Calculated properties

1. TaW6 intermetallic [R-3m]: r2SCAN+D4 average volume per atom 16.1 Å³ per atom
2. Mg4NiGe [Cmce]: DFT-r2SCAN average volume per atom 19.4 Å³ per atom
3. B3O3F3 [R-3c]: r2SCAN+rVV10 average volume per atom 12.3 Å³ per atom
4. In5 Li1 P4 Te2 [R3m]: DFT-r2SCAN average volume per atom 27.9 Å³ per atom